1. gaseous Se(SMe)2: PBE0-D3(BJ) Se-S distance (centre to ligand) 2.182 Å, intrinsic atomic orbital charge on the central Se 0.08 e, Bader charge on the central Se 0.21 e